DFT results

MgZn3SeTe3 (Cm), (010) surface, 4.3 Å film by LDA (remark: doubtful: it includes the strain energy of another functional's geometry) -> surface energy per unit area 0.39 J m⁻²
Pb2CdSe2Te(010) (Immm), 12.1 Å thin film by PBEsol -> VBM depth below vacuum 4.28 eV
Mo4AlS8 (I-4m2), (001) surface, 9.7 Å film by r²SCAN -> surface energy per unit area 0.45 J m⁻²
Zr5Fe4Rh (P4/mmm), (101) surface, 9.3 Å film by r²SCAN (remark: doubtful: it includes the strain energy of another functional's geometry) -> surface energy per unit area 2.17 J m⁻²
NbIr3 (Pm-3m), Ti substituting for Ir, 1 in 24 by r²SCAN -> substitution energy 0.12 eV
La2PdAs2 (P63/mmc), Ni substituting for Pd, 1 in 6 by HSE06 -> substitution energy 0.83 eV
WFe2Al (P4/mmm) by SevenNet-0 (machine-learned potential) -> C44 55.60 GPa, Hill-averaged Poisson ratio 0.424, longitudinal wave velocity of the polycrystalline aggregate 4.444 km s⁻¹, polycrystalline transverse sound velocity 1.613 km s⁻¹, elastic Debye temperature θD 231.5 K
RuNbO4 (I41md) by PBEsol (remark: doubtful) -> frequency of the lowest Γ-point optical mode (negative values denote imaginary frequencies) 127.8 cm-1
MgCu2Se2(11-20) (R-3m), 3.9 Å thin film by HSEsol -> electron affinity χ 3.29 eV
In2GaP2As (P-3m1) by HSE06 -> near-Fermi-level density of states (DOS, window half-width ≈ 0.2 eV) 0.394 states/eV per atom
Fe3Co2 (P4/mmm) by EAM (force field) -> atomic volume 11.4 Å³ per atom
Rb2KAt3(11-20) (P-3m1), 7.8 Å thin film by HSE06 -> computed band gap 3.48 eV